amorphous InGaZnO4 of low density (5.24 g/cm³), O atom (bonded to 1 In and 3 Zn; 3.32 Å from the defect) at interstitial H (charge -1; as H on metal; nearest metals Zn at 1.8 Å, In at 1.9 Å, In at 2.8 Å, Ga at 2.8 Å and In at 3.1 Å)
functional: LAK on r2SCAN geometries
remark: such values missed their lab check; a learned potential made the glass; usually not the lowest form at this charge
¹⁷O quadrupole coupling constant (C_Q): 2.51 MHz